{"formula": "TaTiW2(110) surface", "sg": "F-43m, cubic", "case": "9.0 Å thick layer", "xc": "DFT (r2SCAN)", "work function [eV]": 4.76}
{"formula": "N3Sc2Zr(001) surface", "sg": "Immm, orthorhombic", "case": "4.8 Å thick layer", "xc": "r2SCAN+D3(BJ)", "work function [eV]": 2.25}
{"formula": "BaF12Rh2", "sg": "P-1, triclinic", "case": "2D sheet, 2 layers thick", "xc": "rVV10", "work function [eV]": 8.74}
{"formula": "AuMgZn2(100) surface", "sg": "I-4m2, tetragonal", "case": "8.1 Å thick layer", "xc": "HSEsol+SOC", "remark": "doubtful", "work function [eV]": 4.11}